First-principles data

compound; method; remark; calculated optical band gap E_g from the Tauc plot [eV]; optical constant n at 633 nm
non-crystalline tantalum zirconium hafnium oxide (Ta₀.₅Zr₀.₃₄Hf₀.₁₆O₂.₂₅); r2SCAN with HSE06's shift; a learned potential made the glass; 4.74; 2.125